Calculated properties

Compound & Space group & System & Theory & Binding energy E_b of the lowest-energy direct exciton [eV] & RI at 589 nm (incl. excitons) & expt. \\
\hline
orthorhombic SiO2 & Ibam, orthorhombic & -1.2% uniaxial deformation along [100] & HSE06+BSE & 1.141 & 1.599 & unstrained SiO2 (amorphous): refractive index = 1.46 (glass); unstrained SiO2 (α-quartz, P3121): exciton binding energy = 0.6 eV (single crystal, approximate, absorption edge minus first exciton peak) \\